Simulation summary

HSE06 (partly with r2SCAN force constants) + T-matrix and Boltzmann transport predicts that the point defect Ru_C in 4H-SiC [P6_3mc, no. 186] (4H polytype, quasi-cubic (k) C site, neutral, averaged over directions) (remark: the same calculation in r2SCAN missed its lab check; rough, as it's largely extrapolated to long waves; from a small supercell, whose images affect the defect strongly; rough, as it relaxed to another structure than r2SCAN's; that move may be an artifact of one k-point) has a lattice thermal conductivity at 300 K for a defect concentration of 1 × 10²¹ cm⁻³ of 48.9 W/(m·K).
RPBE//rev-vdW-DF2 gives the dissociation of adsorbed CH2C(O)CHC(O)O into adsorbed CHC(O)CHC(O)O and H on Rh(100) (remark: not checked against measurements) a ΔE_rxn (species adsorbed separately) of 0.28 eV.
one-shot HSE06 on r2SCAN+rVV10 orbitals and geometries gives a free-standing (001) film of 6 cation layers cut from polar orthorhombic (Pca21) ZrO2 (polar axis c, with 2 × (F⁻ added on the positive face and O replaced by F on the negative face) per 27 Å² cell, faces named by its polarization as cut) (remark: not checked against measurements; the film left that phase as it relaxed, and what it became depends on the search; rough, as the bare film leaves this phase) an energy change ΔE on adding charges to the faces of the bare film by uptake of HF and loss of H2O (per pair, negative when favoured) of -2.633 eV.
harmonic transition-state theory on RPBE//rev-vdW-DF2 predicts that C2H6* → 2 CH3* on Al/Ru-terminated RuAl(110) (remark: only an estimate, as no saddle converged) has a log10 of the backward rate constant in site⁻¹ s⁻¹ at 300 °C and unit coverages of -4.4 and a log10 of the probability of reaction per surface impingement from the gas at 300 °C of -25.7.
RPBE//rev-vdW-DF2 predicts that the H abstraction step Mo(N(CH3)2)4* → Mo(CH3NCH2)(N(CH3)2)3* + H* on molybdenum(110) at a CH3 precoverage of 5.7 nm⁻² (1.75 nm² cell) (remark: the reactant is unbound in this method, so this means little) has an activation barrier relative to the adsorbed reactant of 0.40 eV.
r2SCAN+rVV10//rev-vdW-DF2 predicts that SiH2I adsorbed on Si-terminated tetragonal WSi2(112) precovered with 12.9 O per nm² (1.24 nm² cell) (remark: the same calculation in rev-vdW-DF2 missed its lab check on clean surfaces; the surface itself rearranges; may include a further rebuilding of the surface) has an E_f [SiH4(g)/HI(g)/H2(g) reference] of -1.19 eV.
r2SCAN+rVV10 gives the reaction Si-O + HF → Si-F + H-O of one molecule with one Si-O bond in vitreous La2Si2O7 (at one 1.63 Å bond picked for a low transition state, with the attacked Si bonded to 4 O, and the leaving O to 1 Si and 2 La at angles of 94° and 133° to the bond) (remark: this method missed its lab check on reaction energies; a learned potential made the glass; other bonds change too; the search is unsure in glasses with a metal; the molecule splits at another bond first; the attacked bond doesn't fully break) an energy of reaction from the separated gas molecule and glass, negative when energetically favored of -0.56 eV.
PBEsol ΔSCF on r2SCAN+rVV10 geometries gives an N atom (in C4H13N2Si; bonded to 2 C and Si) of the adsorbed product of the step O-H* + SiH(NMe2)3 → O-SiH(NMe2)2* + HNMe2 on hydroxylated bixbyite In2O3(111), with 3.4 bridging OH per nm² (coverage 0.56 per nm²) (remark: its lab check passed, but had no case like this; the product may have lower forms) an EB(N 1s) (adsorbate-free surface E_vac = 0, calibrated to one experimental line) of 403.30 eV.
PBEsol gives Mo diffusion along the coincidence interface between Ru (0001) and the Ti-terminated (111) face of TiN (matched at 16:13 surface cells, rotated by 13.9°, TiN strained by 0.3% and 0.3%) (remark: the same calculation in r2SCAN missed its lab check; an idealized interface) an E(substitutional Mo) − E(most stable Mo state there) of 0.00 eV and an E(Mo_Ru + V_Ru pair) − E(most stable Mo state there) of 1.81 eV.
PBE0-D3(BJ)//ωB97X-D3(BJ) gives gas-phase abstraction from Pt(CH3)2(CO)2 by atomic chlorine to form Pt(CH2)(CH3)(CO)2 and HCl (remark: the same calculation in ωB97M-V missed its lab check on transition metals' reaction enthalpies) a heat of reaction ΔH at 298 K of -28.5 kJ mol⁻¹.
optB88-vdW on rev-vdW-DF2 geometries predicts that an ordered monolayer of the carboxylic acid C13H23F3O2 (R-COOH → RCOO* + H*, R = 12,12,12-trifluorododecyl, H* on a surface anion) on bare monoclinic HfO2(001) (3.79 molecules per nm², 1 per cell) (remark: this kind of calculation missed its lab check; such changes were mostly too negative; the surface may rebuild to a lower form; includes a rearrangement of the surface) has a coating-induced work function change Δφ from the vacuum level shift under flat-band conditions of -0.74 eV.
r2SCAN+rVV10 predicts that one Ar atom on free-standing monolayer 1H-MoS2 with a vacancy of one Mo and three of its S neighbours (cut from the upper face) (at the transition state for passing through) (remark: the defect has reconstructed, with an atom moved to another site) has a pore widening as mean in-plane displacement of the nearest Mo atoms away from the guest of 0.12 Å, a maximum atomic displacement in the sheet of 1.54 Å, a deformation energy E_def of the sheet of 2.67 eV, a net spin magnetic moment μs of 0.00 Bohr magnetons, a largest antiparallel atomic moment, magnitude in the PAW sphere of 0.58 Bohr magnetons and a maximum local moment magnitude, PAW-sphere integrated of 0.58 Bohr magnetons.
RPBE//r2SCAN+rVV10 predicts that the reaction N-H* + HfCl4 → N-HfCl3* + HCl (first ligand exchange) on β-Si3N4(10-10) with 4.5 NH2 and 4.5 NH per nm² (1.32 nm² cell) (remark: r2SCAN+rVV10 missed its lab check on barriers) has a reaction barrier, largest energy increase from a minimum to a saddle of 0.62 eV, a ΔE‡ measured from the infinitely separated reactants of -0.18 eV and an Ea,rev (largest minimum-to-saddle rise) of 0.29 eV.
r2SCAN+rVV10 gives a short-circuited CoAl/KNbO3/CoAl (001) heterostructure with Co-terminated CoAl and with KNbO3 in the tetragonal P4mm phase (16 cation planes thick, ending in NbO2 below and KO above, CsCl-type CoAl strained to fit the film, abrupt single-domain model, polarized toward the top interface, reached by spontaneous reversal from the opposite polarity, planes counted from the interface that the polarization points away from) (remark: not checked against measurements) a N(EF) in cation plane 1 of 0.15 per eV per cation, a N(EF) in cation plane 2 of 0.0033 per eV per cation, a N(EF) in cation plane 3 of 0.014 per eV per cation, a N(EF) in cation plane 4 of 0.00027 per eV per cation, a N(EF) in cation plane 5 of 0.0016 per eV per cation and a N(EF) in cation plane 6 of 2.7e-05 per eV per cation.
HISS predicts that V_P near the interface of HfO2 with the In-terminated (001) face of InP (8.0 Å into the InP from interface 1, the upper cation-terminated (001) face of InP against HfO2, at a site bonded to 4 In, Fermi level at the VBM of InP, against black P) (remark: one site in one model; not converged with the cell's size; not checked against measurements) has a formation energy, charge state +3 of 1.05 eV, a formation energy, charge state +2 of 1.67 eV and a formation energy, charge state +1 of 1.94 eV.
ωB97X-D3(BJ) gives the gas-phase conversion of Ta(CH3)3Cl2 to Ta(CH3)2Cl3 via protonolysis by HCl with release of CH4 a distance between the newly bonded Ta and Cl atoms in the first product of 2.32 Å, a MBO of the newly formed Ta–Cl bond in product 1 of 1.13, a first product's Hirshfeld charge on tantalum of 0.65 e, a length of the new hydrogen–carbon bond in the second reaction product of 1.10 Å and a Mayer bond order (MBO) of the newly formed H–C bond in the second product of 1.00.
r²SCAN gives the point defect Pb_In in w-InN a net atomic charge of Pb from Bader analysis, defect charge state +1 of 1.56 e.
r²SCAN predicts that FeAl [Pm-3m] (in tension along [110], other stresses relaxed) (remark: a lower, probably false magnetic state was set aside; run without spin, though a magnetic state lies lower at the highest stress; past the first instability in r2SCAN) has a lowest phonon frequency at 7.5% tensile strain (small-supercell wavevectors, translational modes excluded, negative if imaginary) of -0.81 THz, a lowest phonon frequency at 10% tensile strain (small-supercell wavevectors, translational modes excluded, negative if imaginary) of -2.01 THz, a lowest phonon frequency at 15% tensile strain (small-supercell wavevectors, translational modes excluded, negative if imaginary) of -2.80 THz and a lowest phonon frequency at 22.5% tensile strain (small-supercell wavevectors, translational modes excluded, negative if imaginary) of -3.54 THz.
r2SCAN-D4/SMD//B3LYP-D4 gives the aqueous cleavage of the Al-N bond of Al(OH)2(H2O)-NHAl(OH)2(H2O) (a cluster model of AlN) by H2O2 (keeping its O-O bond) (3 further explicit waters, etchant at 1 mol/L, a path on which the metal first binds the new group) (remark: this method missed its lab check; includes the metal's uptake of water; the metal may hold too few waters; forms with a further bridge, which can be much lower, were left out) a Gibbs free energy of the reactant complex relative to the separated reactants at 25 °C of -22.6 kJ mol⁻¹, a relative Gibbs free energy of TS1 (Al-O bond forming and 2 H transfers, 25 °C, separated reactants set to zero) of 8.2 kJ mol⁻¹, a Gibbs free energy change from the separated reactants to the bond-intact intermediate bearing a new non-water ligand on the metal center at 25 °C of -14.2 kJ mol⁻¹, a ΔG(TS2, Al–N cleavage + H transfer) vs. separated reactants at 25 °C of 42.3 kJ mol⁻¹ and a ΔGPC relative to isolated reactants (T = 25 °C) of -56.2 kJ mol⁻¹.
r2SCAN + T-matrix predicts that the point defect O_P in c-BP (charge +1) (remark: not checked against measurements) has a ν_res, lowest resonant scattering frequency of phonons, sharp or broad, from phase shifts of 11 THz.
r²SCAN predicts that rutile GeO2:Ta (P42/mnm) with Ta_Ge on 4.17% of Ge sites, 1.5×10²¹ cm⁻³ (periodic array of neutral dopants, at the undoped r2SCAN lattice, no spin-orbit coupling) (remark: not checked against measurements; dopant states pin the Fermi level, so the carrier count is an estimate) has a Ta-projected weight of the conduction-band edge of 1.5 % and an energy of the minority-spin conduction band edge relative to the majority-spin edge of 0.020 eV.
r²SCAN gives the P-4m2 phase of Si3Ge with tin substituted for 0.521% of its silicon atoms (1.9×10²⁰ dopants per cm³) (ordered alloy, periodic array of neutral dopants, site beside 2 Si and 2 Ge, at the undoped r2SCAN lattice, site symmetry mm2, no spin-orbit coupling) (remark: not checked against measurements; another form is close in energy, and other methods may prefer it) a number of mobile carriers per dopant in the bands of the host of 0.00.
G0W0@ωB97X-D3(BJ)//ωB97X-D3(BJ) gives gaseous Zr(OEt)4 (name: tetraethoxozirconium) (remark: not checked against measurements) an EB of occupied level 13 (numbered from the HOMO, degenerate levels grouped) of 23.6 eV, an EB of occupied level 14 (numbered from the HOMO, degenerate levels grouped) of 29.5 eV and an EB of occupied level 15 (numbered from the HOMO, degenerate levels grouped) of 37.1 eV.
HISS predicts that a Si vacancy holding 3 added H near the interface of SiO2 on Si0.75Ge0.25(001) with the in-plane lattice of Si (3.5 Å into the Si0.75Ge0.25 from interface 1) (remark: one site in one model; a nearby site is lower; a lower state of another sort isn't counted; includes a wider rearrangement of the stack; not checked against measurements) has an energy released on binding 3 free H atoms at constant charge 0 of 9.53 eV, an energy released on binding 3 free H atoms at constant charge -1 of 9.33 eV, a binding energy relative to 3 atomic H (positive if bound), EF = 0 at the Si0.75Ge0.25 VBM of 9.53 eV and a binding energy relative to 3 free H atoms (positive if bound), Fermi level at mid-gap of Si0.75Ge0.25 of 9.53 eV.